Simulation summary

| Compound | Symmetry | Case | Functional | Remark | Result |
|---|---|---|---|---|---|
| the reaction Ti(CH3CH(CH3)O)(NH)* → Ti(CH3CH(CH3)O)N* + H* on N/Ti-terminated TiN(100) | - | - | rev-vdW-DF2 | this method missed its lab check; the barrier may be too low, as DFT didn't follow the whole path; the top lies below the separated reactants or products | activation barrier from the adsorbed reactant 0.97 eV |
| Al(C2H5)Cl on Al-terminated Al3Ta(110) | - | - | RPBE//rev-vdW-DF2 | the same calculation in rev-vdW-DF2 missed its lab check | formation energy (against Al(s), CH4(g), HCl(g) and H2(g)) 0.12 eV |
| non-crystalline HfSiO4 | - | one H2 molecule, in the ring of 2 Hf, 4 Si and 6 O forming one cell's limiting constriction, whose centre lies 1.89 Å from the nearest atom of the undistorted network, shortest contact 2.26 Å for H···O | rev-vdW-DF2 on r2SCAN+rVV10 geometries | not checked against measurements; a learned potential made the glass | barrier to permeation (highest point of the easiest path through the glass, relative to the free gas) 0.77 eV; barrier to diffusion (highest point of the easiest path through the glass, relative to the lowest site) 0.85 eV |
| HF pathway for Si–N cleavage of the SiO_xN_y model cluster Si(OSiH3)2(OH)-NHSiH3 in water | - | explicit solvation by 3 further H2O, 1 mol dm⁻³ etchant, by an associative mechanism | ωB97M-V/SMD//B3LYP-D4 | this method missed its lab check; ωB97M-V's Si-N barriers are far below those from measured etch rates | Gibbs energy barrier at 25 °C (largest rise from the reactants or any minimum reached first) 54.0 kJ/mol; log10 of the Eyring rate per bond in s⁻¹ (25 °C, 1 mol/L of etchant) 3.3; log10 of the second-order Eyring rate constant per bond in L mol⁻¹ s⁻¹ (25 °C, dilute limit) 3.3 |
| AlN(10-10) slab with a single H adsorbed on every top-layer N and a single NH2 on every top-layer Al | - | band of the symmetric Si-C stretch of CH3 bonded to Si (mixed with the wag of NH2 bonded to Al; one mode per cell) at the reacting site after the step N-H* + SiMe3(NMe2) → N-SiMe3* + HNMe2, cell covering 0.9 square nanometres | DFT-PBEsol | not checked against measurements; the product may have lower forms; less sure, as it couples to atoms that were held | infrared intensity (per cell, field normal to the surface) 0.4 km/mol |
| one H2 molecule on free-standing monolayer h-BN with a six-atom hole (one ring) whose 6 rim atoms each carry one H | - | at the transition state for passing through | r2SCAN+rVV10 | - | calculated gap between the filled and empty levels at Γ (in a periodic sheet of 72 atoms) 4.78 eV |
| the reaction CCCCC* → CCC* + C2* on Ni/Si-terminated NiSi(111) | - | - | r2SCAN+rVV10//rev-vdW-DF2 | the same calculation in rev-vdW-DF2 missed its lab check; the surface itself rearranges | activation barrier from the adsorbed reactant 1.07 eV |
| fragmentation of gaseous Pd(OH)2 into Pd(OH) and OH⁻ upon electron capture | - | - | PBE0-D3(BJ)//ωB97X-D3(BJ) | not checked against measurements | thermochemical threshold energy at 0 K 0.94 eV |
| (Gd, Ta)-codoped t-ZrO2 (P42/nmc) with dopants on 6.25% and 6.25% of cation sites, respectively | - | fully relaxed, single Zr28Gd2Ta2O64 SQS | DFT-PBEsol | the same calculation in r2SCAN+rVV10 missed its lab check | mean static permittivity (at fixed strain) 50.6; lowest principal static permittivity (at fixed strain) 22.6; middle principal static permittivity (at fixed strain) 56.5; highest principal static permittivity (at fixed strain) 72.8 |
| Rh(111) (clean surface) | - | C atom (bonded to 3 H and N; one of 4 alike) of intact adsorbed SiMe2(NMe2)2, areal coverage of 1.01 per square nanometer | PBEsol ΔSCF on r2SCAN+rVV10 geometries | not checked against measurements | core-level C 1s binding-energy shift (relative to C bonded to 3 H and N in gaseous SiMe2(NMe2)2, after adding the adsorbate-free surface's work function) -0.15 eV |
| bare TiSi2 (001) substrate (C54 phase) | - | surface Si atom (bonded to 4 Ti and 3 Si, and to Zn of the adsorbate; level with the adsorbate-free surface's top heavy atom; one of 2 alike) beside intact adsorbed ZnEt2, areal coverage of 0.64 per square nanometer | RPBE ΔSCF on r2SCAN+rVV10 geometries | its lab check passed, but had no case like this; the thin slab distorts; the surface is metastable, as it has a lower form | core-level Si 2p3/2 binding energy (from the Fermi level, calibrated to one measured line) 99.06 eV; core-level Si 2p3/2 binding-energy shift (relative to the substrate's own line) -0.01 eV |
| the gas-phase dissociative ionization e⁻ + Sn(dmamp)2 → Sn(dmamp) + dmamp⁺ (rearranged) + 2 e⁻ | - | dmamp: 1-dimethylamino-2-methyl-2-propoxo | r2SCAN-D4//ωB97X-D3(BJ) | not checked against measurements | thermochemical threshold energy at 0 K 8.68 eV |
| K2Ni12As7 | P-6 | r2SCAN-relaxed structure | DFT-HSE06 | - | product ρλ of resistivity and mean free path (constant mean free path, along a) 46.8 ×10⁻¹⁶ Ω m²; product ρλ of resistivity and mean free path (constant mean free path, along c) 10.3 ×10⁻¹⁶ Ω m²; product ρλ of resistivity and mean free path (constant mean free path, from the conductivity's mean over directions) 21.5 ×10⁻¹⁶ Ω m² |
| the gas-phase dissociative electron attachment e⁻ + ZnH(SH) → ZnH + SH⁻ | - | - | B2GP-PLYP-D3(BJ)//ωB97X-D3(BJ) | not checked against measurements | thermochemical threshold energy at 0 K 1.44 eV |
| interstitial La in amorphous AlN | - | charge state q = +2, electron chemical potential at midgap, average over the cells' most stable sites | PBEsol on r2SCAN geometries | not checked against measurements; a learned potential made the glass; charge or spin leaves the guest in some cells; an electronic state is unsure; the glass settled further in some cells | solution energy (against bulk La) -0.24 eV; solution energy (against a free La atom) -4.99 eV |
| hydroxylated monoclinic HfO2(-111) slab carrying 2.3 bridging and 2.3 terminal OH groups per square nanometer | - | band of the bend of OH bonded to two Hf (the lower in wavenumber of 2 such; 2 modes per cell) at the reacting site before the step OH* + EtSH → SEt* + H2O, cell covering 1.3 square nanometres | DFT-PBEsol | not checked against measurements; rough, from few k-points | infrared intensity (per cell, summed over both in-plane directions) 270 km/mol |
| bare Cu(111) slab | - | H2 adsorbed on a full inhibitor layer of iodoethane (bound by EtI → C2H5* + I*; 2.7 per nm²), cell footprint 1.48 nm² | r2SCAN+rVV10 | - | change in the cell's dipole moment on adsorption (positive if its positive end points outward) 0.00 e Å; change in work function on adsorption 0.00 eV; zero-point correction to the adsorption energy 0.03 eV; harmonic entropy of adsorption (250 °C, 1 bar) -54 J/(mol K) |
| gaseous C6HF5 | - | name: pentafluorobenzene | ωB97M-V//ωB97X-D3(BJ) | - | vertical ionization energy 9.78 eV; adiabatic ionization energy 9.41 eV; adiabatic electron affinity 0.20 eV |
| anatase (titanium dioxide) | - | interstitial Cu diffusion, path: the lowest for long-range travel, charge +2 | DFT-HSE06 | not checked against measurements | migration barrier 0.96 eV; migration volume (positive if pressure raises the barrier) 1.3 Å³ |
| amorphous InGaZnO4 (cooled at 270 K/ps) | - | Ga atom (bonded to 4 O at 1.79 to 1.90 Å), defect-free, quenched sample 3 | LAK on r2SCAN geometries | such values missed their lab check; a learned potential made the glass; the sign means little, as η is near 1 | quadrupole coupling C_Q of ⁷¹Ga -17.0 MHz |
| ruthenium monosilicide | Pm-3m | interstitial B atom (B_i) | DFT-PBEsol | not checked against measurements | formation energy relative to that of B's most stable site (extreme Ru-rich limit, where a native defect costs no energy) 1.71 eV; formation energy relative to that of B's most stable site (extreme Si-rich limit, where a native defect costs no energy) 0.40 eV; formation energy relative to that of B's most stable site (chemical potentials midway between their two extremes) 0.94 eV |
| gaseous HMe-amd | - | name: N,N'-dimethylacetamidine | ωB97X-D3(BJ) | - | least positive Hirshfeld charge on one CH3 group 0.04 e; most positive Hirshfeld charge on one CH3 group 0.08 e; Hirshfeld charge on the N atom that bears no H -0.26 e; Hirshfeld charge on the C atom that bears no H 0.10 e; Hirshfeld charge on the NH group -0.02 e |
| the second transition state in the aqueous cleavage of the Si-C bond of Si(CH2SiH3)(OH)2-CH2SiH3 (a cluster model of SiC or SiCO) by HF | - | 3 further explicit waters, etchant at 1 mol/L, dissociative path; at this point: 2 H transfers | B3LYP-D4/C-PCM | - | Si-C distance (bond to the leaving group) 3.892 Å; magnitude of the imaginary frequency 762 cm-1 |
| Ru(0001) with one hcp-bound O atom per four top-layer Ru atoms (2×2 periodicity) | - | surface Ru atom (bonded to 9 Ru, and to Cl of the adsorbate; 1.2 Å below the adsorbate-free surface's top heavy atom; one of 3 alike) beside intact adsorbed Si2Cl6, areal coverage of 0.99 per square nanometer | r2SCAN+rVV10 | at best metastable, as a reacted form is lower | shortest bond length Ru-Ru 2.57 Å; longest bond length Ru-Ru 2.73 Å; bond length Ru-Cl (to the adsorbate) 2.42 Å |
| freestanding Hf0.5Zr0.5O2 membrane with (011) faces and 8 cation layers, derived from the polar oIII polymorph (Pca2_1) | - | 1 NH3 adsorbed for every 37 Å² of each face, alternately stacked Hf and Zr planes, polar direction parallel to c | r2SCAN+rVV10 | not checked against measurements; includes the effect of the field from its faces' net charge; it may have no barrier to the lower form; only metastable | excess energy per surface area (mean of both faces, relative to the crystal and free NH3 at 0 K) 1.430 J/m²; energy relative to the bulk monoclinic (P21/c) phase and free NH3 at 0 K 456.7 meV per cation; energy above the lowest structure found for this film 57 meV per cation |
| GaAl7N8 | Cm | Al-site P (P_Al), at the 4b lattice site of an ordered alloy, with 4 nitrogen neighbours averaging 1.89 Å from the site, atoms exchanged with the pure elemental phases | DFT-HSE06 | not checked against measurements | formation energy with Fermi level in mid gap 3.14 eV; most stable charge with Fermi level in mid gap 2 e; formation energy with Fermi level at valence band top (charge +2) -2.09 eV; formation energy with Fermi level at valence band top (charge 0) 5.79 eV; formation energy with Fermi level at valence band top (charge -2) 15.18 eV |
| e + SiFCl2Br → F + SiCl2Br+ + 2e (dissociative ionization, gas phase) | - | - | CCSD(T)//ωB97X-D3(BJ) | not checked against measurements | thermochemical threshold energy at 0 K 14.34 eV |
| amorphous mixed oxide of indium, gallium and zinc in the atomic proportions 1:3:2 | - | O atom (bonded to 1 In and 2 Ga at 1.80 to 2.08 Å), quenched sample no. 4, free of defects | HSE06 on r2SCAN geometries | such values missed their lab check; a learned potential made the glass | quadrupole coupling C_Q of ¹⁷O 5.21 MHz |
| a-Si3N4 with 4.3 NH2/nm² and 4.3 NH/nm² | - | reaction NH2* + Si(OH)(OtBu)3 → C12H27O4Si* + NH3 (Si(OH)(OtBu)3 = tris(tert-butoxy)(hydroxy)silane), 1.16 nm² surface unit cell, gas-phase pressure of 10 Pa | transition-state theory on optB88-vdW//r2SCAN+rVV10 | r2SCAN+rVV10 missed its lab check on sticking probabilities; a lower path may exist; crowded by its periodic images; its edge-sharing tetrahedra may be unusually reactive; one patch of a glass that a learned potential made; the slab has a lower form; with estimated vibrations | Arrhenius activation energy of the reaction from the adsorbed state (250 °C) 1.17 eV; log10 of the rate constant of the reaction from the adsorbed state in s⁻¹ (250 °C) -0.2; log10 of the reverse rate constant in s⁻¹ (250 °C) 0.7; log10 of the reaction probability per collision (250 °C) -4.4 |
| a-Al2O3 (7.2 OH/nm²) | - | reaction [C2H5O]* + Mo(CO)6 → [C2H5O]Mo(CO)5* + CO at a full inhibitor layer of ethanol (bound by EtOH + OH* → C2H5O* + H2O; 5.4 per nm²), 1.11 nm² surface unit cell, gas-phase pressure of 10 Pa | transition-state theory on ωB97M-V//r2SCAN+rVV10 | not checked against measurements; one patch of a glass that a learned potential made; the slab has a lower form; with estimated vibrations | log10 of the net rate per site in s⁻¹, ignoring competing reactions (150 °C) -12.3; log10 of the net rate per site in s⁻¹, ignoring competing reactions (250 °C) -10.0; log10 of the net rate per site in s⁻¹, ignoring competing reactions (350 °C) -8.4 |
| gadolinium substituted on the hafnium site at the 180° domain wall on (010) in ferroelectric Pca2_1 Hf0.5Zr0.5O2 | - | wall propagation with O ions staying in their original cation tetrahedra, tetragonal pattern conserved, in-register polar layers, layer-by-layer cation alternation along the c axis, defect in charge state -1 at (0, 0, 0) of the nonpolar parent phase's cell, 1 defect per 53 Å² of domain wall | r2SCAN on r2SCAN+rVV10 geometries | not checked against measurements; uncorrected for its images' field, which can attract the wall | highest overall climb for the wall to pass the defect (easier direction) 0.322 eV; highest overall climb for the wall to pass the defect (harder direction) 0.415 eV |
| β-gallium oxide | C2/m | Ga-site Al next to a Ga vacancy (Al_Ga–V_Ga), charge -1, spin 1, on the Ga site with 4 O at a mean 1.84 Å and the Ga site with 4 O at a mean 1.84 Å, about C2h symmetry, nucleus: Ga with 6 O at 1.92 to 2.11 Å, 3.46 Å from the atom with the most spin, mean of 2 alike | r2SCAN on HSE06 geometries | the isotropic part lacks core polarization; in a test radical the isotropic part was over 25% off the all-electron value | isotropic ⁶⁹Ga hyperfine coupling a -1.79 MHz; axial ⁶⁹Ga hyperfine coupling b (A∥ = a + 2b) 0.21 MHz |